First-principles data

crystal, space group, system, theory, remark, ²⁹Si Fermi contact term [MHz], A_dip(²⁹Si) (A∥ = A_iso + 2A_dip) [MHz]
4H-SiC, P6_3mc, "chlorine replacing carbon neighboring arsenic replacing silicon, 4H polytype, charge +1, spin 1/2, on the hexagonal site of C and the hexagonal site of Si, about Cs symmetry, nucleus: Si with 4 C at 1.88 to 1.90 Å, 2.65 Å from the atom with the most spin, mean of 2 alike", DD-PBE0 on HSE06 geometries, the isotropic part lacks core polarization, -26.3, -1.18